First-principles data

Within r2SCAN+rVV10, the reaction CH4(g) + H* → CH3* + H2(g) (exchange with a surface group; the two bonds swap partners) at a surface Si atom on SiC (4H polytype, (11-20) face, H-covered) (in-plane supercell area of 1.07 nm²) is found to have a d_C–Si (newly formed bond, final state) of 1.88 angstrom. Within r2SCAN+rVV10, a C atom (in C4H10O3P; bonded to 3 H and C) of reacted BuPO3H2 (split into C4H10O3P (on Hf) and H (on O)) on amorphous HfO₂ surface with OH at an areal density of 6.7 nm⁻² (adsorbate coverage of 0.42 per nm²) (remark: one small patch, and a learned potential made the glass; other products may be lower) is found to have a C–H bond length of 1.09 angstrom, a bond length d(C-C) of 1.53 angstrom and a height h above the top non-H atom of the adsorbate-free slab of 0.5 angstrom. Within transition-state theory with Eckart tunneling on ωB97M-V//ωB97X-D3(BJ), the gas-phase protonolysis RuOF₄ + HN(CH₃)₂ → RuO(N(CH₃)₂)F₃ + HF (remark: this method missed its lab check on rates; overstated, as the saddle lies below the reactants) is found to have a log₁₀ of the second-order rate constant (cm³ molecule⁻¹ s⁻¹) in the infinite-pressure limit at 100 °C of -9.4, a log₁₀ of the second-order rate constant (cm³ molecule⁻¹ s⁻¹) in the infinite-pressure limit at 200 °C of -9.5, a log₁₀ of the second-order rate constant (cm³ molecule⁻¹ s⁻¹) in the infinite-pressure limit at 300 °C of -9.9 and a log₁₀ of the second-order rate constant (cm³ molecule⁻¹ s⁻¹) in the infinite-pressure limit at 400 °C of -10.4. the gas-phase dissociative ionization e⁻ + PtHMe(cod) → PtMe(cod)⁺ + H + 2 e⁻ (cod: 1,5-cyclooctadiene) was studied in B2GP-PLYP-D3(BJ)//ωB97X-D3(BJ) (remark: not checked against measurements), where its thermochemical threshold E_th(0 K) equals 9.30 eV.